DFT results

At the PBE saddles and defect formation energies, linear in coverage level, silver–antimony alloy (Sb content: 0.3%, grain size: 25 nm, boundary type: Σ5(310)) shows an activation energy for Ag diffusion at the annealed coverage of 0.491 eV.